Simulation summary

Task: estimate the rVV10 result for Mn2AsBr (P3m1) (on the lattice of Mn2PBr).
Answer: density of states at the Fermi level 0.488 states/eV per atom and mean Fermi velocity 1.530 10⁵ m/s

Task: estimate the DFT (LDA) result for NbSnC2 (P-4m2).
Answer: density of states at the Fermi level 0.547 states/eV per atom and mean Fermi velocity 4.097 10⁵ m/s

Q: What does DFT-PBE give for AgAl (Pmmn) (+2.4% biaxial strain in the (010) plane, other dimensions held)?
A: The density of states at the Fermi level is 0.260 states/eV per atom, the energy relative to the unstrained cell is 10.77 meV/atom and the mean in-plane stress, positive in tension is 3.998 GPa.

Task: estimate the DFT-PBEsol result for V2CO (R-3m).
Answer: density of states at the Fermi level 0.519 states/eV per atom and mean Fermi velocity 4.207 10⁵ m/s

Q: What does PW91+SOC give for δ-HfN?
A: The density of states at the Fermi level is 0.310 states/eV per atom and the mean Fermi velocity is 10.45 10⁵ m/s.

Q: What does DFT-r2SCAN give for BaCaMn2O6 (P4/mmm) (remark: not the ground state)?
A: The density of states at the Fermi level is 0.070 states/eV per atom, the spin polarisation near the Fermi level is -12.93 % and the largest spin moment on one atom is 2.476 μB.

Q: What does AM05 give for NiAs-type RhBi (P63/mmc)?
A: The density of states at the Fermi level is 0.610 states/eV per atom and the mean Fermi velocity is 6.499 10⁵ m/s.

Task: estimate the DFT-r2SCAN result for AgBi2 (Cmcm) (remark: doubtful).
Answer: density of states at the Fermi level 0.408 states/eV per atom

Task: estimate the DFT-PBEsol result for tetragonal BaNi2As2.
Answer: density of states at the Fermi level 0.742 states/eV per atom

Q: What does DFT-PBE give for TiMo (Cmmm) (at 4 GPa)?
A: The density of states at the Fermi level is 1.164 states/eV per atom and the mean Fermi velocity is 4.498 10⁵ m/s.

Q: What does DFT-PBE give for MnWSb2 (P-3m1) (at 6 GPa) (remark: doubtful: the k-mesh, or the interpolation on it, may be too coarse)?
A: The density of states at the Fermi level is 0.576 states/eV per atom, the mean Fermi velocity is 3.280 10⁵ m/s and the spin polarisation near the Fermi level is -19.95 %.

Task: estimate the DFT-r2SCAN result for PtNiSi2 (Pmc21) (-2.25% biaxial strain in the (001) plane, other dimensions held).
Answer: density of states at the Fermi level 0.204 states/eV per atom, energy relative to the unstrained cell 19.17 meV/atom and mean in-plane stress, positive in tension -10.84 GPa

Task: estimate the DFT-PBEsol result for CuCoPtNi (Pmmm) (+0.75% biaxial strain in the (100) plane).
Answer: density of states at the Fermi level 1.353 states/eV per atom, mean Fermi velocity 2.540 10⁵ m/s, spin polarisation near the Fermi level -64.21 % and largest spin moment on one atom 1.770 μB

Task: estimate the DFT-PBEsol result for CaCu5 (P6/mmm).
Answer: density of states at the Fermi level 0.426 states/eV per atom

Q: What does DFT-PBE give for ZrPbS (P4/nmm) (at 1.5 GPa) (remark: doubtful)?
A: The density of states at the Fermi level is 0.374 states/eV per atom.

Q: What does DFT-PBEsol give for rutile NbO2 (P42/mnm)?
A: The density of states at the Fermi level is 0.517 states/eV per atom.

Q: What does WC give for TaZrSi2 (R-3m) (-1% biaxial strain in the (0001) plane)?
A: The density of states at the Fermi level is 0.647 states/eV per atom and the mean Fermi velocity is 5.085 10⁵ m/s.

Q: What does DFT-r2SCAN give for CuGaTi2O6 (P4/mmm)?
A: The density of states at the Fermi level is 0.507 states/eV per atom, the spin polarisation near the Fermi level is -66.40 % and the largest spin moment on one atom is 0.155 μB.

Task: estimate the DFT-PBEsol result for SbO2 (Fm-3m) (at 16 GPa).
Answer: density of states at the Fermi level 0.414 states/eV per atom and mean Fermi velocity 4.416 10⁵ m/s

Task: estimate the DFT-r2SCAN result for Sr2TiRuO6 (I4/m).
Answer: density of states at the Fermi level 0.221 states/eV per atom, spin polarisation near the Fermi level -100 % and largest spin moment on one atom 1.136 μB

Task: estimate the DFT (LDA) result for CoCuAl (P3m1).
Answer: density of states at the Fermi level 1.038 states/eV per atom, mean Fermi velocity 2.282 10⁵ m/s, spin polarisation near the Fermi level -45.62 % and largest spin moment on one atom 0.746 μB

Q: What does DFT-PBE give for ZnCd3O4 (Pm-3m)?
A: The density of states at the Fermi level is 0.053 states/eV per atom.

Task: estimate the revTPSS result for MgSiP2 (R-3m).
Answer: density of states at the Fermi level 0.371 states/eV per atom and mean Fermi velocity 8.521 10⁵ m/s

Task: estimate the vdW-DF-cx result for Ni2Ag3Cu2Ga (Pmmm) (-1% biaxial strain in the (001) plane).
Answer: density of states at the Fermi level 0.306 states/eV per atom